| formula | symmetry | method | remark | E_form [eV atom⁻¹] |
|---|---|---|---|---|
| AlGaNP | Pmc21, orthorhombic | r²SCAN | - | -0.72 |
| ordered In0.5Ga0.5At3 | C2, monoclinic | r²SCAN+D3(BJ) | - | -0.64 |
| Ca2AsSb2 | Immm, orthorhombic | r²SCAN+SOC | - | -0.88 |
| defect chalcopyrite Al2ZnSe4 | - | PET-OMAD-S (machine-learned potential) | - | -0.79 |
| Al4BNSb4 | R3m, rhombohedral | mBEEF | - | 0.04 |
| Sr4BaO5 | I4/mmm | rSCAN | doubtful: it includes the strain energy of another functional's geometry | -2.94 |
| SnPbSSe | Cm | r²SCAN | - | -0.55 |
| ZnIr2Mo | P4/mmm, tetragonal | rMS-RPBEl | - | -0.28 |
| AlInZnSe3Te | P1, triclinic | GGA-PBEsol | - | -0.59 |
| ordered W0.5Mo0.5Se0.25S1.75 | P1, triclinic | r²SCAN+rVV10 | - | -0.99 |
| InAgSeS | Pm, monoclinic | r²SCAN | - | -0.49 |
| ZnAg2GeTe4 | I-4, tetragonal | HSE | - | -0.28 |